Calculated properties

amorphous SiO2 with 4.1 OH per nm², band of the Si-O stretch of OH bonded to Si (mixed with the bend of OH bonded to Si; motion of the slab's own bonds; the higher in wavenumber of 2 such; one mode per cell) at the reacting site after the step O-H* + O-SiMe2(NMe2)* → (O)2SiMe2* + HNMe2 (earlier: SiMe2(NMe2)2 binds at O-H and loses NMe2 as HNMe2), 1.5 nm² cell by PBEsol (remark: such values missed their lab check in r2SCAN+rVV10; one small patch, and a learned potential made the glass; the product may have lower forms) -> harmonic vibrational frequency 1046 cm⁻¹